DFT results

* Cu₂Al₂SeTe₃ (Cm): r2SCAN volume 26 Å³ per atom
* Sc₅Ag₄Si (P4/mmm): PET-MAD-S 1.6 (machine-learned potential) volume 20 Å³ per atom
* MgIn₂Po₄ (I4̄2m): r2SCAN volume 39 Å³ per atom
* YGe₂NbO₆ (Amm2): PBEsol volume 15 Å³ per atom
* Mg₃La₃Ir₂Au (P6̄2m): r2SCAN volume 23 Å³ per atom
* MgCdTe2 (P4/mmm): r2SCAN volume 27 Å³ per atom
* Ti₅Re₃ (Pmm2): SG4 volume 15 Å³ per atom
* Cs₂TlVSe₄ (I4̄2m): PBEsol volume 34 Å³ per atom
* SrRu₂O₆ (P3̄1m): r2SCAN volume 14 Å³ per atom
* MgHgS2 (R-3m): r2SCAN volume 24 Å³ per atom
* RbTlI₂ (R3̄m): r2SCAN volume 47 Å³ per atom
* AuCrTe₂ (R3̄m): PET-OMat-S (machine-learned potential) volume 29 Å³ per atom